Computed values

Calculations on Al12EuMg16 (I-43m, #217) with PBE+U yield a net moment of 0.25 μB per atom.
With DFT-PBE, we obtain for Al4Cu3Ti7 (P4mm, #99) ((001) in-plane biaxial strain of -3%, no out-of-plane cell relaxation) a density of states within about 0.4 eV of the Fermi level of 0.918 states/eV per atom and a mean in-plane stress, positive in tension of -8.492 GPa.
Calculations on F6MnNiTl (Imma, #74) with PBE+U yield a largest spin moment on one atom of 3.840 μB.
Calculations on FeLaO6Ti2 (I-42m, #121) (keeping the LaFeSc2O6 lattice) with DFT-PBEsol yield a net moment of 0.32 μB per atom.
With PET-OMat-S (machine-learned potential), we obtain for MoSi6W2 (C222, #21) (remark: without LO-TO splitting) a top optical phonon of 414 cm⁻¹.
With PET-OMat-S (machine-learned potential), we obtain for B2FeNi3 (Fmm2, #42) (remark: without LO-TO splitting) a top optical phonon of 492 cm⁻¹.
Calculations on SSeTe6Zr4 (Pm, #6) with rev-vdW-DF2 (remark: doubtful) yield a density of states within about 0.4 eV of the Fermi level of 0.492 states/eV per atom.
With PW91, we obtain for InMg (P4/mmm, #123) (+2% (110) biaxial strain) a density of states within about 0.2 eV of the Fermi level of 0.431 states/eV per atom and a mean Fermi velocity of 12.31 10⁵ m/s.
Calculations on Ga3In2Sc3 (P-6m2, #187) (uniaxial strain ε = +1% along [0001]) with DFT (LDA) yield a volume of 19.8 Å³ per atom.
With PET-OMAD-S (machine-learned potential), we obtain for NbSiC2 (R3m) (remark: without LO-TO splitting) a top optical phonon of 720 cm⁻¹.
Calculations on CdLaNiSi (Cmmm, #65) with DFT-r2SCAN yield a volume of 20.5 Å³ per atom.
With DFT-PBE, we obtain for S3Sr2Zn (Pnma, #62) (+2.4% (001) biaxial strain) a longest distance from S to its first shell of neighbours of 2.461 Å and a strain normal to the (001) plane of -1.748 %.
Calculations on H2KNaTe2 (Pm, #6) with MACE-MPA-0+D3(BJ) (machine-learned potential) (remark: doubtful: it relaxed to a cell whose proportions differ from the given one's by over 8%; without LO-TO splitting) yield a top optical phonon of 2089 cm⁻¹.
With DFT-r2SCAN, we obtain for InScAl2N4 (P3m1) (+2% biaxial strain in the (10-10) plane) a mean electron mass of 0.29 electron masses.
Calculations on PbMgSSe (Pmm2) with DFT (LDA) yield a mean electron mass of 0.40 electron masses.
Calculations on ordered Ge0.75Si0.25 (P-4m2, #115) with DFT (LDA) yield a volume of 21.6 Å³ per atom.
With DFT (LDA), we obtain for N4NbTiV2 (P3m1, #156) a volume of 10.6 Å³ per atom.
With DFT (LDA), we obtain for NbO8Sc2Ta (P2, #3) (remark: doubtful) a hole mass (harmonic mean over directions) of 2.474 m_e.
With DFT-PBE, we obtain for Al3AsS3 (R3m, #160) (remark: doubtful) a density of states within about 0.2 eV of the Fermi level of 0.482 states/eV per atom.
With DFT-PBEsol, we obtain for B2 CuZr (+3% (111) biaxial strain) a volume of 17.5 Å³ per atom.
Calculations on MoReS3Se (P3m1, #156) with r2SCAN+D3(BJ)-ATM (remark: doubtful: it includes the strain energy of another functional's geometry) yield an energy of formation of -0.65 eV per atom.
Calculations on GaGe2ScSe5 (P3m1, #156) with rev-vdW-DF2 yield a volume of 22.8 Å³ per atom.
Calculations on CInNZr (P4/mmm, #123) with DFT-PBE yield a density of 7.252 g/cm³, a mean distance to the nearest neighbour of 2.317 Å, a lattice constant a of 3.276 Å, a lattice constant c of 4.950 Å and a mean distance from the Zr site to its 6 nearest neighbours of 2.370 Å.
With rSCAN, we obtain for a two-dimensional crystal of MoSSe (both in-plane lattice constants changed by +1%) a calculated band gap of 1.44 eV.
With PBE+D3(BJ), we obtain for Hf3S4Se4Ti (P3m1, #156) (remark: doubtful: the k-mesh, or the interpolation on it, may be too coarse) a lowest optical phonon at the zone centre (negative if imaginary) of -64.75 cm⁻¹.
Calculations on potassium niobate (P4mm, #99) (+0.75% (001) biaxial strain) with GW (G₀W₀@PBE) yield a calculated band gap of 2.63 eV.
With optB88-vdW, we obtain for PtS2Se2Sn (P3m1, #156) (remark: doubtful: it includes the strain energy of another functional's geometry) an energy of formation of -0.37 eV per atom.
With DFT (LDA), we obtain for GaIn2O6Sc (R3, #146) (uniaxial strain ε = -0.8% along [11-20]) a mean transverse strain of 0.296 %.
Calculations on Mg2TiGeO6 (R3) with DFT-PBEsol yield a calculated smallest direct gap of 3.303 eV.
With DFT-PBEsol, we obtain for InScN2 (P3m1) a volume of 14.8 Å³ per atom.
With PBE+U, we obtain for MoO6Re (P4mm, #99) a density of states within about 0.2 eV of the Fermi level of 0.167 states/eV per atom.
With DFT-r2SCAN, we obtain for CdO6Si2Zn (R3, #146) a mean electron mass of 0.34 electron masses.